Compound; Case; Method; Remark; Result
amorphous SiO2 film surface with an areal OH density of 4.1/nm²; reaction O-H* + SiMe2(C2H4CF3)(NMe2) → O-SiMe2(C2H4CF3)* + HNMe2 (SiMe2(C2H4CF3)(NMe2) = (dimethylamino)dimethyl(3,3,3-trifluoropropyl)silane), 1.45 nm² cell; r²SCAN+rVV10; "not checked against measurements; one patch of a glass that a learned potential made; the slab has a lower form"; "final-state energy with products adsorbed, relative to reactants at infinite separation -1.61 eV; reaction energy including product desorption, relative to the separated reactants -1.16 eV; desorption energy E_des of the gas-phase product 0.45 eV"
the reaction Mo(CH2CHCH2)4* → Mo(CH2CHCH2)3* + CH2CHCH2* on Mo(110); -; r²SCAN+rVV10//rev-vdW-DF2; this method puts whole depositions too far uphill; energy change of the surface reaction, each species adsorbed on its own -4.62 eV
the reaction Ru(CH2CHCHCH2)(PhEt)* → Ru(CH2CHCHCH)(PhEt)* + H* on Ru(10-15); PhEt: ethylbenzene; RPBE//rev-vdW-DF2; this method puts whole depositions too far uphill; energy change of the surface reaction, each species adsorbed on its own -1.20 eV
Ta(NH2)I4(ads) → Ta(NH)I4(ads) + H(ads) on ε-TaN(10-11) (N termination); -; optB88-vdW//rev-vdW-DF2; this method puts whole depositions too far uphill; energy change of the surface reaction, each species adsorbed on its own -1.03 eV
the reaction CCHC(O)CHCC* → CCHC(O)CHC* + C* on Rh(211); -; RPBE//rev-vdW-DF2; not checked against measurements; energy change of the surface reaction, each species adsorbed on its own -0.41 eV
amorphous HfO2 with 6.7 OH per nm²; "reaction [I]* + HfCp(NMe2)3 → NMe2* + [I]Hf(C5H5)(NMe2)2 (HfCp(NMe2)3 = (cyclopentadienyl)tris(dimethylamido)hafnium) at a full inhibitor layer of iodoethane (bound by EtI → C2H5* + I*; 1.7 per nm²), less one molecule per cell,, 1.19 nm² cell"; ωB97M-V//r²SCAN+rVV10; "not checked against measurements; in the adsorbed product the ligand only bridges to the surface; one patch of a glass that a learned potential made"; final-state energy with products adsorbed, relative to reactants at infinite separation -0.50 eV
the reaction NH* → H* + N* on Ir(211); -; optB88-vdW//rev-vdW-DF2; not checked against measurements; energy change of the surface reaction, each species adsorbed on its own -0.11 eV
bond scission of adsorbed CH2CH2I that gives CH2ICH* and H* on tungsten (110); -; RPBE//rev-vdW-DF2; not checked against measurements; energy change of the surface reaction, each species adsorbed on its own -0.26 eV
the reaction AlCl2F* → AlClF* + Cl* on Al/Co-terminated CoAl(110); -; rev-vdW-DF2; this method puts whole depositions too far uphill; energy change of the surface reaction, each species adsorbed on its own -0.27 eV
reaction Si(CH3)(OCH(CH2N(CH3)2)(CH3))* → dmap* + SiCH3* on Cu(111); dmap: 1-dimethylamino-2-propoxide; r²SCAN+rVV10//rev-vdW-DF2; not checked against measurements; energy change of the surface reaction, each species adsorbed on its own 0.47 eV
Si3N4 (amorphous); reaction Si-N + NH3 → Si-NH2 + H-N of one molecule with one Si-N bond, at one 1.84 Å bond picked as typical, with the attacked Si bonded to 4 N, and the leaving N to 3 Si at angles of 102° and 118° to the bond; rev-vdW-DF2 on r²SCAN+rVV10 geometries; "the same calculation in r2SCAN+rVV10 missed its lab check on reaction energies; a learned potential made the glass; other bonds change too"; Δ_rE relative to the infinitely separated molecule and glass, negative if exoergic 1.56 eV
surface reaction C2H2* + O* ⟶ CHC* + OH* on the Pt(111) slab; -; r²SCAN+rVV10//rev-vdW-DF2; not checked against measurements; energy change of the surface reaction, each species adsorbed on its own 0.65 eV
rearrangement of Ti(NH3)F3* into Ti(NH2)(HF)F2* on the N/Ti termination of TiN(100); -; r²SCAN+rVV10//rev-vdW-DF2; this method puts whole depositions too far uphill; energy change of the surface reaction, each species adsorbed on its own 1.44 eV
reaction Mo(CH3NCH2)* → Mo* + CH3NCH2* on Si-terminated hexagonal MoSi2(10-11); -; RPBE//rev-vdW-DF2; this method puts whole depositions too far uphill; energy change of the surface reaction, each species adsorbed on its own 0.48 eV
amorphous Al2O3 with 7.2 OH per nm²; "reaction O-H* + Ru(EtCp)2 → O-Ru(EtCp)* + EtCpH (Ru(EtCp)2 = bis(ethylcyclopentadienyl)ruthenium) at a full inhibitor layer of (dimethylamino)trimethylsilane (bound by SiMe3(NMe2) + H* → SiC3H9* + C2H7N; 2.7 per nm²), 1.11 nm² cell"; r²SCAN+rVV10; "not checked against measurements; one patch of a glass that a learned potential made; the slab has a lower form"; reaction energy including product desorption, relative to the separated reactants 1.92 eV